According to transition-state theory on rev-vdW-DF2//r2SCAN+rVV10, the reaction NH2* + MeSH → SMe* + NH3 (MeSH = methanethiol) on amorphous Si3N4 surface with 4.3 NH2 nm⁻² and 4.3 NH nm⁻² (10 Pa gas pressure, 1.16 nm² cell) (remark: this method missed its lab check on sticking probabilities; its edge-sharing tetrahedra may be unusually reactive; one patch of a glass that a learned potential made; the slab has a lower form) has a log₁₀ of the net reaction rate per surface site (s⁻¹) at 150 °C, side reactions ignored of -6.9, a log₁₀ of the net reaction rate per surface site (s⁻¹) at 250 °C, side reactions ignored of -5.6, a log₁₀ of the net reaction rate per surface site (s⁻¹) at 350 °C, side reactions ignored of -4.7 and a log₁₀ of the net reaction rate per surface site (s⁻¹) at 450 °C, side reactions ignored of -4.0.

At the transition-state theory on r2SCAN+rVV10 level, the reaction O-H* + HfI4 → O-HfI3* + HI at a full inhibitor layer of acetylacetone (enol) (bound by Hacac + OH* → C5H7O2* + H2O; 3.3 per nm²), less one molecule per cell, on amorphous HfO2 film surface with an areal OH density of 6.7/nm² (10 Pa gas pressure, 1.19 nm² cell) (remark: not checked against measurements; an unconfirmed saddle; one patch of a glass that a learned potential made; the separated products may be too high; with estimated vibrations) shows a log₁₀ of the net reaction rate per surface site (s⁻¹) at 150 °C, side reactions ignored of -1.6, a log₁₀ of the net reaction rate per surface site (s⁻¹) at 250 °C, side reactions ignored of 0.1 and a log₁₀ of the net reaction rate per surface site (s⁻¹) at 350 °C, side reactions ignored of -0.2.

According to transition-state theory on optB88-vdW//r2SCAN+rVV10, the reaction O-[C3H9Si]* + RuCpEt(CO)2 → O-Ru(C5H5)(CO)2* + [C3H9Si]Et (RuCpEt(CO)2 = dicarbonyl(cyclopentadienyl)(ethyl)ruthenium) at a full inhibitor layer of (dimethylamino)trimethylsilane (bound by SiMe3(NMe2) + H* → SiC3H9* + C2H7N; 2.8 per nm²) on amorphous SiO2 film surface with an areal OH density of 4.1/nm² (10 Pa gas pressure, 1.45 nm² cell) (remark: not checked against measurements; from a constrained structure, not a true saddle; one patch of a glass that a learned potential made; the final products' energy is unknown; the slab has a lower form; with estimated vibrations) has a log₁₀ of the net reaction rate per surface site (s⁻¹) at 150 °C, side reactions ignored of -39.4, a log₁₀ of the net reaction rate per surface site (s⁻¹) at 250 °C, side reactions ignored of -32.1 and a log₁₀ of the net reaction rate per surface site (s⁻¹) at 350 °C, side reactions ignored of -27.1.

At the transition-state theory on optB88-vdW//r2SCAN+rVV10 level, the reaction O-[C5H15N2Si]* + MoO2Cl2 → O-MoOCl2(O[C5H15N2Si])* at a full inhibitor layer of tris(dimethylamino)(methyl)silane (bound by SiMe(NMe2)3 + H* → SiC5H15N2* + C2H7N; 1.8 per nm²) on amorphous Al2O3 film surface with an areal OH density of 7.2/nm² (10 Pa gas pressure, 1.11 nm² cell) (remark: not checked against measurements; one patch of a glass that a learned potential made; other bonds change too; the product can fall back, so it assumes a further step that takes 1 s; the slab has a lower form; with estimated vibrations) shows a log₁₀ of the net reaction rate per surface site (s⁻¹) at 250 °C, side reactions ignored of -6.8, a log₁₀ of the net reaction rate per surface site (s⁻¹) at 400 °C, side reactions ignored of -8.4 and a log₁₀ of the net reaction rate per surface site (s⁻¹) at 550 °C, side reactions ignored of -9.5.

According to transition-state theory on rev-vdW-DF2//r2SCAN+rVV10, the reaction HfCp(NMe2)3 → Hf(C5H5)(NMe2)2* + NMe2* (HfCp(NMe2)3 = (cyclopentadienyl)tris(dimethylamido)hafnium) at a full inhibitor layer of methanethiol (bound by MeSH → CH3S* + ½ H2; 6.3 per nm²) on bare Ru(0001) (1.57 nm² cell, gas at 10 Pa) (remark: not checked against measurements; from a constrained structure, not a true saddle; the final products' energy is unknown; with estimated vibrations) has a log₁₀ of the net reaction rate per surface site (s⁻¹) at 150 °C, side reactions ignored of -47.8, a log₁₀ of the net reaction rate per surface site (s⁻¹) at 250 °C, side reactions ignored of -40.0 and a log₁₀ of the net reaction rate per surface site (s⁻¹) at 350 °C, side reactions ignored of -34.7.

At the transition-state theory on rev-vdW-DF2//r2SCAN+rVV10 level, the reaction [C5H14NSi]* + HfCp2Cl2 → Cl* + [C5H14NSi]Hf(C5H5)2Cl* (HfCp2Cl2 = dichlorobis(cyclopentadienyl)hafnium) at a full inhibitor layer of (dimethylamino)trimethylsilane (bound by SiMe3(NMe2) → SiC5H14N* + ½ H2; 2.0 per nm²) on bare W(110) (1.48 nm² cell, gas at 10 Pa) (remark: not checked against measurements; the product can fall back, so it assumes a further step that takes 1 s; the top may be a constrained point on the way into the layer; with estimated vibrations) shows a log₁₀ of the net reaction rate per surface site (s⁻¹) at 150 °C, side reactions ignored of -18.8, a log₁₀ of the net reaction rate per surface site (s⁻¹) at 250 °C, side reactions ignored of -18.0 and a log₁₀ of the net reaction rate per surface site (s⁻¹) at 350 °C, side reactions ignored of -17.5.

According to transition-state theory on r2SCAN+rVV10, the reaction HfCl4 → HfCl3* + Cl* at a full inhibitor layer of (dimethylamino)dimethyl(octyl)silane (bound by SiMe2(nOct)(NMe2) → SiC12H28N* + ½ H2; 1.3 per nm²), less one molecule per cell, on bare Cu(111) (1.48 nm² cell, gas at 10 Pa) (remark: not checked against measurements; the product can fall back, so it assumes a further step that takes 1 s; with estimated vibrations) has a log₁₀ of the net reaction rate per surface site (s⁻¹) at 150 °C, side reactions ignored of -2.0, a log₁₀ of the net reaction rate per surface site (s⁻¹) at 250 °C, side reactions ignored of -1.5 and a log₁₀ of the net reaction rate per surface site (s⁻¹) at 350 °C, side reactions ignored of -1.5.

According to transition-state theory on optB88-vdW//r2SCAN+rVV10, the reaction SiMe3Cl → C3H8ClSi* + H* (by C-H scission; SiMe3Cl = chlorotrimethylsilane) on Mo(110) (clean surface) (10 Pa gas pressure, 1.12 nm² cell) (remark: r2SCAN+rVV10 missed its lab check on sticking probabilities; assumes that the H is carried off; with estimated vibrations) has a log₁₀ of the net reaction rate per surface site (s⁻¹) at 150 °C, side reactions ignored of 2.5, a log₁₀ of the net reaction rate per surface site (s⁻¹) at 250 °C, side reactions ignored of 2.1, a log₁₀ of the net reaction rate per surface site (s⁻¹) at 350 °C, side reactions ignored of 1.9 and a log₁₀ of the net reaction rate per surface site (s⁻¹) at 450 °C, side reactions ignored of 1.7.

According to transition-state theory on rev-vdW-DF2//r2SCAN+rVV10, the reaction HfCl4 → HfCl3* + Cl* at a full inhibitor layer of butanethiol (bound by BuSH + OH* → C4H9S* + H2O; 5.6 per nm²), less one molecule per cell, on Cu2O(100) with 5.6 bridging OH/nm² (model of native copper oxide) (10 Pa gas pressure, 1.43 nm² cell) (remark: not checked against measurements; a product has no bond to the surface, and might desorb; a surface atom is drawn up, over an unknown barrier; from a constrained structure, not a true saddle; the top may be a constrained point on the way into the layer; with estimated vibrations) has a log₁₀ of the net reaction rate per surface site (s⁻¹) at 150 °C, side reactions ignored of -9.2, a log₁₀ of the net reaction rate per surface site (s⁻¹) at 250 °C, side reactions ignored of -7.6 and a log₁₀ of the net reaction rate per surface site (s⁻¹) at 350 °C, side reactions ignored of -6.4.

At the transition-state theory on optB88-vdW//r2SCAN+rVV10 level, the reaction [C4H9O3P]H* + Ru(EtCp)(dmpd) → [C4H9O3P]Ru(EtCp)* + Hdmpd (Ru(EtCp)(dmpd) = (2,4-dimethylpentadienyl)(ethylcyclopentadienyl)ruthenium) at a full inhibitor layer of butylphosphonic acid (bound by BuPO3H2 → PC4H10O3* + ½ H2; 5.6 per nm²), less one molecule per cell, on TiN(100) (clean surface) (10 Pa gas pressure, 1.78 nm² cell) (remark: not checked against measurements; from a constrained structure, not a true saddle; the final products' energy is unknown; with estimated vibrations) shows a log₁₀ of the net reaction rate per surface site (s⁻¹) at 150 °C, side reactions ignored of -43.3, a log₁₀ of the net reaction rate per surface site (s⁻¹) at 250 °C, side reactions ignored of -35.3 and a log₁₀ of the net reaction rate per surface site (s⁻¹) at 350 °C, side reactions ignored of -29.9.

According to transition-state theory on HSE06-D3(BJ)//r2SCAN+rVV10, the reaction Si-H* + SiH3Me → Si-SiH2Me* + H2 (SiH3Me = methylsilane) on Si0.5Ge0.5(100)-(2×1), with one H on each dimer atom (1.22 nm² cell, gas at 10 Pa) (remark: r2SCAN+rVV10 missed its lab check on sticking probabilities; one random arrangement of the alloy; other bonds change too; with estimated vibrations) has a log₁₀ of the net reaction rate per surface site (s⁻¹) at 150 °C, side reactions ignored of -20.7, a log₁₀ of the net reaction rate per surface site (s⁻¹) at 250 °C, side reactions ignored of -16.5, a log₁₀ of the net reaction rate per surface site (s⁻¹) at 350 °C, side reactions ignored of -13.7 and a log₁₀ of the net reaction rate per surface site (s⁻¹) at 450 °C, side reactions ignored of -11.6.

At the transition-state theory on HSE06-D3(BJ)//r2SCAN+rVV10 level, the reaction RuCp2 → Ru(C5H5)* + C5H5* (RuCp2 = bis(cyclopentadienyl)ruthenium) on amorphous Ta2O5 film surface with an areal OH density of 4.7/nm² (10 Pa gas pressure, 1.27 nm² cell) (remark: r2SCAN+rVV10 missed its lab check on sticking probabilities; one patch of a glass that a learned potential made; the product can fall back, so it assumes a further step that takes 1 s; the saddle may be that of another motion; the slab has a lower form; with estimated vibrations) shows a log₁₀ of the net reaction rate per surface site (s⁻¹) at 150 °C, side reactions ignored of -27.9, a log₁₀ of the net reaction rate per surface site (s⁻¹) at 250 °C, side reactions ignored of -23.8, a log₁₀ of the net reaction rate per surface site (s⁻¹) at 350 °C, side reactions ignored of -22.1 and a log₁₀ of the net reaction rate per surface site (s⁻¹) at 450 °C, side reactions ignored of -21.0.